First-principles data

r2SCAN-D4//ωB97X-D3(BJ) run on gaseous Me2SO2, name: dimethyl sulfone (remark: not checked against measurements; the ion is at best metastable) finished: VDE (anion optimizes to a loose complex of fragments) = 2.60 eV
B2GP-PLYP-D3(BJ)//ωB97X-D3(BJ) run on gaseous FeCl(CO)3, name: tricarbonylchloroiron (remark: not checked against measurements; spin-contaminated) finished: E(neutral) − E(anion) at the anion's equilibrium geometry = 2.65 eV
PBE0-D3(BJ)//ωB97X-D3(BJ) run on gaseous GaMe2I, name: iododimethylgallium (remark: not checked against measurements; probably a little low, as the bonds to iodine come out too short) finished: E(neutral) − E(anion) at the anion's equilibrium geometry = 1.63 eV
CCSD(T)//ωB97X-D3(BJ) run on gaseous RhHCl2, name: dichlorohydridorhodium (remark: not checked against measurements) finished: E(neutral) − E(anion) at the anion's equilibrium geometry = 3.72 eV
ωB97M-V//ωB97X-D3(BJ) run on gaseous W(OMe)2, name: dimethoxotungsten (remark: not checked against measurements; the ion is at best metastable) finished: E(neutral) − E(anion) at the anion's equilibrium geometry = 0.84 eV
PBE0-D3(BJ)//ωB97X-D3(BJ) run on gaseous ZrCl(OH), name: chloro(hydroxo)zirconium (remark: not checked against measurements) finished: E(neutral) − E(anion) at the anion's equilibrium geometry = 0.91 eV
B2GP-PLYP-D3(BJ)//ωB97X-D3(BJ) run on gaseous AlCl3(thf), name: trichloro(tetrahydrofuran)aluminium (remark: not checked against measurements; the ion is at best metastable) finished: VDE (anion optimizes to a loose complex of fragments) = 2.83 eV
ωB97M-V//ωB97X-D3(BJ) run on gaseous CH2FI, name: fluoroiodomethane (remark: not checked against measurements; spin-contaminated; not a one-electron transition, so may not be a spectrum's first strong band) finished: VDE (anion optimizes to a loose complex of fragments) = 3.16 eV
B2GP-PLYP-D3(BJ)//ωB97X-D3(BJ) run on gaseous Re(NMe2), name: (dimethylamido)rhenium (remark: not checked against measurements; includes a large, rough spin-orbit shift) finished: E(neutral) − E(anion) at the anion's equilibrium geometry = 0.66 eV
B2GP-PLYP-D3(BJ)//ωB97X-D3(BJ) run on gaseous Se(NH2)2, name: diamidoselenium (remark: not checked against measurements; the ion is at best metastable) finished: E(neutral) − E(anion) at the anion's equilibrium geometry = 1.30 eV
B2GP-PLYP-D3(BJ)//ωB97X-D3(BJ) run on gaseous RhOI2, name: diiodooxorhodium (remark: not checked against measurements; spin-contaminated; probably a little low, as the bonds to iodine come out too short) finished: E(neutral) − E(anion) at the anion's equilibrium geometry = 4.16 eV
B2GP-PLYP-D3(BJ)//ωB97X-D3(BJ) run on gaseous Zr(NMe2), name: (dimethylamido)zirconium (remark: not checked against measurements; spin-contaminated; not a one-electron transition, so may not be a spectrum's first strong band) finished: E(neutral) − E(anion) at the anion's equilibrium geometry = 0.43 eV
r2SCAN-D4//ωB97X-D3(BJ) run on gaseous PhCOOH, name: benzoic acid (remark: not checked against measurements) finished: E(neutral) − E(anion) at the anion's equilibrium geometry = 0.52 eV
r2SCAN-D4//ωB97X-D3(BJ) run on gaseous CoBr(CO)3, name: bromotricarbonylcobalt (remark: not checked against measurements) finished: E(neutral) − E(anion) at the anion's equilibrium geometry = 2.74 eV
r2SCAN-D4//ωB97X-D3(BJ) run on gaseous CHF2CN, name: difluoroacetonitrile (remark: not checked against measurements; the ion is at best metastable) finished: VDE at the anion's greatly elongated equilibrium geometry = 2.49 eV
PBE0-D3(BJ)//ωB97X-D3(BJ) run on gaseous ZnEt2(SMe2), name: (dimethyl sulfide)diethylzinc (remark: not checked against measurements; more diffuse functions might bind the anion more; the ion is at best metastable) finished: VDE (anion optimizes to a loose complex of fragments) = 0.24 eV
CCSD(T)//ωB97X-D3(BJ) run on gaseous FeH(CO)2, name: dicarbonylhydridoiron (remark: not checked against measurements) finished: E(neutral) − E(anion) at the anion's equilibrium geometry = 2.10 eV
ωB97M-V//ωB97X-D3(BJ) run on gaseous TiOI2, name: diiodooxotitanium (remark: not checked against measurements; unsure, as CCSD(T) disagrees; probably a little low, as the bonds to iodine come out too short) finished: E(neutral) − E(anion) at the anion's equilibrium geometry = 3.22 eV
CCSD(T)//ωB97X-D3(BJ) run on gaseous NFCl2, name: dichlorofluoroamine (remark: not checked against measurements; not a one-electron transition, so may not be a spectrum's first strong band) finished: VDE (anion optimizes to a loose complex of fragments) = 3.62 eV
CCSD(T)//ωB97X-D3(BJ) run on gaseous BMe(PH3), name: methyl(phosphine)boron (remark: not checked against measurements) finished: E(neutral) − E(anion) at the anion's equilibrium geometry = 0.50 eV
ωB97M-V//ωB97X-D3(BJ) run on gaseous HfEtCl, name: chloro(ethyl)hafnium (remark: not checked against measurements) finished: E(neutral) − E(anion) at the anion's equilibrium geometry = 0.84 eV
CCSD(T)//ωB97X-D3(BJ) run on gaseous In(O)Me, name: methyloxoindium (remark: not checked against measurements; spin-contaminated) finished: E(neutral) − E(anion) at the anion's equilibrium geometry = 1.73 eV
ωB97M-V//ωB97X-D3(BJ) run on gaseous Pd(O2CH)2, name: bis(formato)palladium (remark: not checked against measurements; spin-contaminated) finished: E(neutral) − E(anion) at the anion's equilibrium geometry = 3.77 eV
B2GP-PLYP-D3(BJ)//ωB97X-D3(BJ) run on gaseous TiH2, name: titanium dihydride (remark: not checked against measurements; a ground state's spin is unsure; not a one-electron transition, so may not be a spectrum's first strong band) finished: E(neutral) − E(anion) at the anion's equilibrium geometry = 0.61 eV